{"formula": "Ti5P3", "sg": "P63/mcm", "xc": "r²SCAN", "avg. Bader vol. (Ti) [Å³]": 10.9, "avg. Bader vol. (P) [Å³]": 20.4}
{"formula": "Ag4SnBr6", "sg": "No. 8", "xc": "r²SCAN+rVV10", "avg. Bader vol. (Ag) [Å³]": 20.0, "avg. Bader vol. (Sn) [Å³]": 22.1, "avg. Bader vol. (Br) [Å³]": 31.1}